DFT results

| compound | space group | case | method | remark | result |
|---|---|---|---|---|---|
| TiNi4Al5 | P4/mmm, No. 123 | - | HSE06 | - | density of states N(E) averaged over approximately EF ± 0.2 eV 0.284 states/eV per atom |
| Mg2Ge2P3As | Pm, No. 6 | -1% strain applied along the [001] axis | PBEsol | - | energy relative to the unstrained structure 0.461 meV/atom; uniaxial normal stress (compression negative) -0.599 GPa |
| Sr2OsRhO6 | R-3, No. 148 | - | CHGNet 0.3.0 (machine-learned potential) | - | polycrystalline shear modulus in the Voigt-Reuss-Hill approximation 27.94 GPa; modulus of elasticity (Hill average) 78.40 GPa; elastic constant C11 182.8 GPa; elastic constant C12 125.3 GPa; elastic constant C13 106.3 GPa; elastic constant C33 173.2 GPa |
| Ta3W2Mo4 | P-3m1 | - | optB88-vdW | doubtful: it includes the strain energy of another functional's geometry | heat of formation -0.13 eV per atom |
| ordered PbSe0.5Te0.5 | - | 2D form | GW (G0W0@r2SCAN) | - | calculated lowest direct bandgap 1.848 eV |
| Nb2V2Cr6CoNi | P2/m | - | HSE06 | - | density of states N(E) averaged over approximately EF ± 0.4 eV 0.849 states/eV per atom |
| Co2AuSn4 | R-3m | - | PET-OMat-S (machine-learned potential) | - | compression modulus 93 GPa |
| Pb2NbO4 | I4/mmm, No. 139 | - | LDA | - | density of states N(E) averaged over approximately EF ± 0.2 eV 0.377 states/eV per atom |
| IrCuAl2 | Cmme, No. 67 | -1.6% strain applied along the [010] axis | r2SCAN | - | atomic volume 13.2 Å³/atom |
| Sc2YAlN4 | Cm | - | PET-OMAD-S+D3(BJ) (machine-learned potential) | - | compression modulus 193 GPa |
| Ir3Si2 | P-3m1 | - | MACE-MPA-0 (machine-learned potential) | - | elastic constant C44 124.8 GPa; VRH Poisson's ratio 0.330; polycrystalline longitudinal sound velocity 5.172 km s⁻¹; S-wave velocity of the polycrystalline material 2.608 km s⁻¹; elastic Debye temperature θD 357.6 K |
| LaNiBi | P6_3/mmc, No. 194 | - | PBEsol | - | mass per unit volume 9.346 g/cm3; mean NN distance 2.834 Å; unit-cell edge length a 4.490 Å; c 8.274 Å; mean distance d_avg of the 3 nearest atoms from the Bi site 2.593 Å |